We ran DFT-LDA on the (110) face of Y2CuGa [P4/mmm, No. 123] (7.3 Å film) and found that its density of states within about 0.2 eV of the Fermi energy is 0.848 states/eV per atom.
We ran mBJ on Au at the Al position (Au_{Al}) in alpha-aluminum oxide (1 in 16) and found that its total magnetic moment per cell is 2 μ_B and its maximum atom-resolved spin moment is 0.906 μ_B.
We ran AM05 on BaCaCu2Si2 [P-3m1, No. 164] and found that its K_0 is 61 GPa.
We ran TASK on Hf at the Ga position (Hf_{Ga}) in chalcopyrite copper gallium diselenide (25% Hf) and found that its total magnetic moment per cell is 0.959 μ_B and its maximum atom-resolved spin moment is 0.573 μ_B.
We ran MACE-MPA-0 (machine-learned potential) on Cs2KNa3I6 [Cm] and found that its E_f is -1.50 eV atom⁻¹.
When the (11-20) surface of NbPtCu [P-6m2] (8.6 Å film) is calculated with HSE, the vacuum work function is 4.66 eV.
We ran evGW0@r2SCAN on SrCaTi2O6 [I-42m, No. 121] and found that its theoretical VBM–CBM gap is 4.12 eV.
We ran r²SCAN on a neutral N vacancy (site 1 of 3) in Hf6CN5 [P2/m] (24-atom cell) and found that its average outward movement of the atoms coordinating the defect site is 0.025 Å and its max. displacement of host atoms is 0.067 Å.